Calculated properties

Q: What does DFT-LDA give for ZrTi<sub>2</sub>O<sub>6</sub> [No. 5] (+1.5% biaxial strain in the (100) plane)?
A: The CBM effective mass is 1.12 m_e.

Q: What does GGA-PBEsol give for YScGaN<sub>3</sub> [No. 156] (+2% uniaxial strain along [11-20]) (remark: doubtful)?
A: The CBM effective mass is 0.34 m_e.

Task: estimate the PBE+D3 result for a 2D sheet of Bi<sub>3</sub>SbS<sub>3</sub>Te<sub>3</sub> (-2% biaxial strain in its plane).
Answer: CBM effective mass 0.13 m_e

Q: What does GGA-PBE give for thortveitite-type indium germanate (+3.6% shear strain between [100] and [010])?
A: The CBM effective mass is 0.24 m_e.

Task: estimate the PBE+U result for Li4TiO4 [Cmcm] (-1% uniaxial strain along [001]) (remark: doubtful: the k-points may have missed a band edge, or a crossing of bands).
Answer: CBM effective mass 2.24 m_e

Task: estimate the GGA-PBEsol result for RbSbO<sub>2</sub> [No. 15].
Answer: CBM effective mass 1.05 m_e

Q: What does r²SCAN give for ScAlN<sub>2</sub> [No. 187]?
A: The CBM effective mass is 0.58 m_e.

Task: estimate the GGA-PBE result for matlockite-type SrFBr.
Answer: CBM effective mass 0.33 m_e